## CuInZrSeS2 (Cmcm)
r²SCAN results
average Bader volume per Cu atom: 12.7 Å³
average Bader volume per In atom: 26.9 Å³
average Bader volume per Zr atom: 12.8 Å³
average Bader volume per Se atom: 26.9 Å³
average Bader volume per S atom: 27.3 Å³

## Sc4ZnAl3 (R-3m, No. 166)
r²SCAN results
average Bader volume per Sc atom: 12.6 Å³
average Bader volume per Zn atom: 23.1 Å³
average Bader volume per Al atom: 26.3 Å³

## Fe14IrGe (Cmmm, No. 65)
r²SCAN results
average Bader volume per Fe atom: 11.5 Å³
average Bader volume per Ir atom: 18.2 Å³
average Bader volume per Ge atom: 14.6 Å³

## MgTiSiO5 (Cc, No. 9)
r²SCAN results
average Bader volume per Mg atom: 5.3 Å³
average Bader volume per Ti atom: 6.8 Å³
average Bader volume per Si atom: 2.8 Å³
average Bader volume per O atom: 14.8 Å³

## TiRhPtGa (I-4m2, No. 119)
r²SCAN results
average Bader volume per Ti atom: 9.1 Å³
average Bader volume per Rh atom: 17.0 Å³
average Bader volume per Pt atom: 19.6 Å³
average Bader volume per Ga atom: 12.1 Å³

## LaRhH2 (P4/mmm)
r²SCAN results
average Bader volume per La atom: 20.9 Å³
average Bader volume per Rh atom: 21.5 Å³
average Bader volume per H atom: 5.0 Å³

## TiCl3 (C2/m, No. 12)
r2SCAN+U+rVV10 results
average Bader volume per Ti atom: 9.5 Å³
average Bader volume per Cl atom: 29.0 Å³

## Cs2Sb (Pnma)
r2SCAN+rVV10 results
average Bader volume per Cs atom: 41.4 Å³
average Bader volume per Sb atom: 58.4 Å³

## Ba2CuO3 (Immm, No. 71)
r²SCAN results
average Bader volume per Ba atom: 23.5 Å³
average Bader volume per Cu atom: 12.8 Å³
average Bader volume per O atom: 14.1 Å³

## CuInSn (C2/m, No. 12)
r²SCAN results
average Bader volume per Cu atom: 14.9 Å³
average Bader volume per In atom: 23.3 Å³
average Bader volume per Sn atom: 25.2 Å³

## CsGd2CuSe3S (Cmcm, No. 63)
r2SCAN+rVV10 results
average Bader volume per Cs atom: 33.5 Å³
average Bader volume per Gd atom: 17.6 Å³
average Bader volume per Cu atom: 14.2 Å³
average Bader volume per Se atom: 34.1 Å³
average Bader volume per S atom: 27.5 Å³

## BaPt5Si2 (Immm, No. 71)
r²SCAN results
average Bader volume per Ba atom: 22.4 Å³
average Bader volume per Pt atom: 20.1 Å³
average Bader volume per Si atom: 9.6 Å³

## TlCeS2 (R-3m, No. 166)
r2SCAN+rVV10 results
average Bader volume per Tl atom: 31.0 Å³
average Bader volume per Ce atom: 20.5 Å³
average Bader volume per S atom: 30.5 Å³

## InTiVF6 (C2/c, No. 15)
r2SCAN+U results
average Bader volume per In atom: 30.9 Å³
average Bader volume per Ti atom: 8.3 Å³
average Bader volume per V atom: 10.9 Å³
average Bader volume per F atom: 16.2 Å³

## MgCdNp2O8 (Cmmm, No. 65)
r2SCAN+U results
average Bader volume per Mg atom: 5.0 Å³
average Bader volume per Cd atom: 13.8 Å³
average Bader volume per Np atom: 14.4 Å³
average Bader volume per O atom: 13.8 Å³

## LaRu2PdGa4 (R-3m, No. 166)
r²SCAN results
average Bader volume per La atom: 23.5 Å³
average Bader volume per Ru atom: 20.0 Å³
average Bader volume per Pd atom: 15.7 Å³
average Bader volume per Ga atom: 15.2 Å³

## RhSi4As4 (P1, No. 1)
r²SCAN results
average Bader volume per Rh atom: 19.6 Å³
average Bader volume per Si atom: 14.0 Å³
average Bader volume per As atom: 24.3 Å³

## CsNaAgBr3 (P2_1/m, No. 11)
r2SCAN+rVV10 results
average Bader volume per Cs atom: 38.0 Å³
average Bader volume per Na atom: 9.7 Å³
average Bader volume per Ag atom: 21.6 Å³
average Bader volume per Br atom: 40.2 Å³

## MnRh2Ga3 (P4/mmm)
r²SCAN results
average Bader volume per Mn atom: 12.8 Å³
average Bader volume per Rh atom: 16.3 Å³
average Bader volume per Ga atom: 12.3 Å³

## Ti4PdBi2 (I4/mcm, No. 140)
r²SCAN results
average Bader volume per Ti atom: 13.0 Å³
average Bader volume per Pd atom: 22.1 Å³
average Bader volume per Bi atom: 34.8 Å³

## RbBiCo2Cl8 (R-3)
r2SCAN+U+rVV10 results
average Bader volume per Rb atom: 29.5 Å³
average Bader volume per Bi atom: 20.2 Å³
average Bader volume per Co atom: 12.9 Å³
average Bader volume per Cl atom: 30.7 Å³

## Ca2CoB10 (Pbam)
r²SCAN results
average Bader volume per Ca atom: 12.2 Å³
average Bader volume per Co atom: 11.3 Å³
average Bader volume per B atom: 9.4 Å³

## AgGeTe3 (Cc, No. 9)
r2SCAN+rVV10 results
average Bader volume per Ag atom: 24.6 Å³
average Bader volume per Ge atom: 19.9 Å³
average Bader volume per Te atom: 36.5 Å³

## Sr3PdSn3Bi2 (P-62m, No. 189)
r2SCAN+rVV10 results
average Bader volume per Sr atom: 20.5 Å³
average Bader volume per Pd atom: 24.2 Å³
average Bader volume per Sn atom: 32.1 Å³
average Bader volume per Bi atom: 42.8 Å³

## Li2ScIO6 (R3, No. 146)
r²SCAN results
average Bader volume per Li atom: 3.0 Å³
average Bader volume per Sc atom: 8.4 Å³
average Bader volume per I atom: 8.2 Å³
average Bader volume per O atom: 13.6 Å³

## SrHg4F12 (Im-3, No. 204)
r²SCAN results
average Bader volume per Sr atom: 16.3 Å³
average Bader volume per Hg atom: 17.8 Å³
average Bader volume per F atom: 15.1 Å³

## Ca2Ni4Ge3 (Cmce)
r²SCAN results
average Bader volume per Ca atom: 12.5 Å³
average Bader volume per Ni atom: 14.8 Å³
average Bader volume per Ge atom: 18.2 Å³

## Pb2HIO6 (P1, No. 1)
r²SCAN results
average Bader volume per Pb atom: 21.9 Å³
average Bader volume per H atom: 2.1 Å³
average Bader volume per I atom: 8.6 Å³
average Bader volume per O atom: 14.7 Å³

## RbNaTeBr6 (P312, No. 149)
r2SCAN+rVV10 results
average Bader volume per Rb atom: 29.6 Å³
average Bader volume per Na atom: 9.4 Å³
average Bader volume per Te atom: 19.7 Å³
average Bader volume per Br atom: 43.1 Å³

## C9H11AlO2Se (P-1)
r2SCAN+rVV10 results
average Bader volume per Al atom: 4.5 Å³
average Bader volume per H atom: 7.0 Å³
average Bader volume per C atom: 12.1 Å³
average Bader volume per O atom: 16.8 Å³
average Bader volume per Se atom: 28.3 Å³

## Mo2(PO4)(P2O7) (C2, No. 5)
r2SCAN+U results
average Bader volume per Mo atom: 11.7 Å³
average Bader volume per P atom: 2.8 Å³
average Bader volume per O atom: 15.6 Å³

## C34H32N4O8Zn2 (P-1, No. 2)
r2SCAN+rVV10 results
average Bader volume per N atom: 12.6 Å³
average Bader volume per H atom: 6.5 Å³
average Bader volume per Zn atom: 9.4 Å³
average Bader volume per C atom: 9.1 Å³
average Bader volume per O atom: 15.9 Å³